HoRuSi (space group No. 62) / r2SCAN / enthalpy of formation -0.90 eV per atom
LiZn2AlTe4 (space group Pnma) / r²SCAN+rVV10 / cell volume per atom 29.1 A^3/atom
RaAl4 (space group No. 139) / r2SCAN / volumetric mass density 4.49 g/cm³ / decomposition energy (negative if stable) -81 meV/atom / E_coh 3.35 eV per atom / Fermi-level density of states 0.23 per eV per atom
CaCu2O4 (space group I41/amd) / r2SCAN / enthalpy of formation -1.44 eV per atom
Th2N2Te (space group No. 139) / r²SCAN+rVV10 / volumetric mass density 9.42 g/cm³ / decomposition energy (negative if stable) -360 meV/atom / E_coh 7.11 eV per atom [experiment: density 9.44 g/cm³ (U2N2Sb type, X-ray density, X-ray diffraction)]
C incorporated in a layer of Ga19In17N36 400 nm thick with a dopant density of 1e17 per cm³ / HSE06 multiphonon and radiative capture in SRH statistics / log10 of the Shockley–Read–Hall lifetime -8.83 s
aluminum-doped germanium grown at 850 °C with a dopant concentration of 10^20.03 cm⁻³ / VASP (PBEsol) (remark: an upper limit) / log10 of the number of compensating elementary charges per cm³ 12
ZrFe2Si2 (space group No. 139), NM calculation / r2SCAN / cell volume per atom 13.6 A^3/atom
zinc tungstate (space group No. 13) / HSE06 / calculated smallest valence-to-conduction band separation at the same k-point 4.43 eV
Sr2MnFeO6 (space group No. 156), neutral oxygen monovacancy / r²SCAN+U / vacancy-induced Δμ_tot 0.00 μB
TiP2O7 (space group Pa-3) / r2SCAN / volumetric mass density 2.73 g/cm³ / decomposition energy (negative if stable) 26 meV/atom / E_coh 5.80 eV per atom [experiment: TiP2O7 (cubic, Pa-3): density 3.106 g/cm³ (x-ray data)]
lithium barium phosphate (space group No. 173) / r2SCAN / volumetric mass density 4.03 g/cm³ / decomposition energy (negative if stable) 8 meV/atom / E_coh 5.55 eV per atom
RbYZnSe3 (space group No. 63) / HSE06 / calculated band gap E_g 3.08 eV
MgNbN2 (space group No. 141) / r2SCAN / volumetric mass density 5.89 g/cm³ / E_coh 5.68 eV per atom / Fermi-level density of states 0.22 per eV per atom
PaIr3B2 (space group P6/mmm) / r2SCAN / enthalpy of formation -0.72 eV per atom
(001)-oriented AgCuAl2Te4 surface (space group No. 115) / HSE06, with the vacuum from r²SCAN+rVV10 / HSE06 depth of the valence band maximum below the vacuum level 4.77 eV / HSE06 electron affinity of the most stable surface 3.05 eV
(0001)-oriented AlSiAsSe surface (space group No. 164) / r²SCAN+rVV10 / ionisation potential from a semi-local functional 4.32 eV / semilocal electron affinity χ = E_vac − E_C 3.88 eV
NaPt (space group P-6m2) / PBE / volumetric mass density 10.59 g/cm³ / decomposition energy (negative if stable) 95 meV/atom / E_coh 3.49 eV per atom / Fermi-level density of states 0.36 per eV per atom
LaOs4B4 (space group No. 86) / r2SCAN / enthalpy of formation -0.44 eV per atom
Rb2Sn2O3 (space group No. 63) / r2SCAN / magnetic moment 0.00 μ_B/atom
(112)-oriented Hf2Pd5Au surface (space group No. 123) / RPBE / E_a(H2(g) dissociative adsorption, RPBE) 0.50 eV / DFT-RPBE transition state energy for dissociative chemisorption of H2 0.50 eV / RPBE dissociative adsorption energy of H2 (adjacent fragments) -0.28 eV
(311)-oriented rock-salt nickel hydride surface, NM calculation / r²SCAN+rVV10 / WF 4.88 eV
Na3WO4Cl (space group No. 129) / r2SCAN / magnetic moment 0.00 μ_B/atom
LiRhSe2 (space group R-3m) / r2SCAN / cell volume per atom 18.4 A^3/atom